Simulation summary

## Hf₃Ge₂ (P4/mbm), Ir_Ge, site fraction 1/12
optPBE-vdW results
remark: doubtful: it includes the strain energy of another functional's geometry
substitutional energy: 0.1 eV

## A15 Mo₃Si (Pm-3n), Zn_Mo, site fraction 1/24
PET-OMat-S (machine-learned potential) results
substitutional energy: 1.8 eV

## L21 NbRu₂Al, Ga_Ru, site fraction 1/16
r²SCAN+rVV10 results
substitutional energy: 2.1 eV

## Zr2TiSi2 (P4/mbm), Sc substituting for Ti, 1 in 6
LDA results
remark: doubtful: it includes the strain energy of another functional's geometry
substitutional energy: 0.1 eV

## YCuTe₂ (P2/m), Sb_Te (next to 2 Cu), site fraction 1/16
r²SCAN+SOC results
remark: doubtful: it includes the strain energy of another functional's geometry
substitutional energy: 1.3 eV

## CsK₂ScP₂O₈ (P-3m1), Sr_K, site fraction 1/4
PET-OMat-S (machine-learned potential) results
substitutional energy: -0.2 eV

## beta-InSe (P63/mmc), Ta substituting for Se, 1 in 16
HSE06 results
remark: doubtful: it includes the strain energy of another functional's geometry
substitutional energy: 5.8 eV

## NiCo₂O₄ (I4₁/amd), Al_Ni, site fraction 1/4
r2SCAN results
remark: doubtful: it includes the strain energy of another functional's geometry
substitutional energy: -1.1 eV

## Sc₄PSe₂S (P2/m), Te_S, site fraction 1/4
r2SCAN results
substitutional energy: 2.2 eV

## Zn2GeO4 (I41/amd), Sn substituting for Ge, 1 in 4
r2SCAN results
substitutional energy: 0.7 eV

## In₃Ga₂AlN₆ (P2), P_N (next to 2 Ga and 2 In), site fraction 1/12
r2SCAN results
substitutional energy: 1.5 eV

## 2H-MoSe2 (P63/mmc), Na substituting for Mo, 1 in 8
rVV10 results
substitutional energy: 3.7 eV

## wolframite-type InVO₄, Te_In, site fraction 1/4
PBEsol results
substitutional energy: 2.1 eV

## Mn2Ni3Si (P63/mmc), Cu substituting for Si, 1 in 6
PBEsol results
substitutional energy: 2.2 eV

## ordered In₀.₇₅Ga₀.₂₅As (Amm2), Ge_Ga, site fraction 1/4
HSE06 results
remark: doubtful: it includes the strain energy of another functional's geometry
substitutional energy: 1.5 eV

## Ga₂Al (P4/mmm), In_Ga, site fraction 1/36
LDA results
remark: doubtful: it includes the strain energy of another functional's geometry
substitutional energy: 0.2 eV